DFT results

1. tetragonal LaIr2In2(100) surface (I4/mmm), 8.6 Å thick film: vdW-DF-cx (remark: doubtful: it includes the strain energy of another functional's geometry) surface energy 1.4 J/m²
2. ScPd6Pb2 (P-62m): PBEsol elastic constant C33 149.9 GPa, elastic constant C44 32.34 GPa, Poisson's ratio (Hill average) 0.373, longitudinal speed of sound in a polycrystal 3.909 km/s, transverse speed of sound in a polycrystal 1.757 km/s, elastic Debye temperature 228.8 K
3. TaGa2Al, (100)-oriented film, t_film ≈ 11 Å, surface ∥ parent {110}_tet, In replacing the outermost Al: PBEsol density of states within about 0.2 eV of the Fermi level 0.431 states/eV per atom
4. YFe4Ge2, (100) film, about 7 Å thick, with Si for the outermost Ge: BEEF-vdW density of states within about 0.2 eV of the Fermi level 0.914 states/eV per atom, spin polarisation near the Fermi level -16.81 %, largest spin moment on one atom 2.084 μB
5. Ta4Re3Ir (Pmmm): vdW-DF3-opt1 density of states within about 0.4 eV of the Fermi level 0.641 states/eV per atom
6. NiSeS, N_S in a sheet, x_N = 12.5%: r2SCAN height between the outermost atoms 7.026 Å, mean distance from the doped site to its 4 nearest neighbours 2.068 Å, change in area per atom 0.101 %
7. bcc Cr(311) surface, 11.5 Å thick film: MACE-MPA-0 (machine-learned potential) surface energy 3.7 J/m² [expt.: Cr (bcc, Im-3m): mean surface energy 2.2 J/m²]
8. L12 Fe3Ge, Sb_Ge, sublattice concentration 1/8: r2SCAN+rVV10 (remark: doubtful) net spin moment of the cell 62.75 μB
9. rhombohedral Ca3MnNiO6 (R-3c), Sn_Mn, sublattice concentration 1/4: PBEsol (remark: not the ground state) net spin moment of the cell 17 μB, largest spin moment on one atom 2.418 μB
10. tetragonal Mn2CoZn (P4mm): PBEsol (remark: doubtful) volume 11 Å³ per atom
11. orthorhombic Na4Ag2PSb (Amm2), S_Sb, sublattice concentration 1/4: HSE06 theoretical widest gap near the Fermi level 1.071 eV, theoretical gap between filled and empty levels 0.000 eV
12. orthorhombic Si4C3Ge (Pmn21): MS-PBEl density of states within about 0.4 eV of the Fermi level 0.113 states/eV per atom
13. monoclinic SnPbSeTe (C2): SCAN+rVV10 volume 31 Å³ per atom
14. monoclinic Bi2S3O12 (C2/c), H_O (site 1 of 6), sublattice concentration 1/24: HISS (remark: doubtful: the cell isn't fully relaxed) theoretical widest gap near the Fermi level 2.935 eV, theoretical gap between filled and empty levels 2.622 eV, net spin moment of the cell 1 μB, largest spin moment on one atom 0.247 μB
15. orthorhombic MgVO3 (Cmcm): r2SCAN+D3(BJ)-ATM theoretical widest gap near the Fermi level 2.018 eV, theoretical gap between filled and empty levels 1.810 eV
16. NbAu2 (P6/mmm), Mg substituting for Au, 1 in 18: HSE06 substitution energy 0.0 eV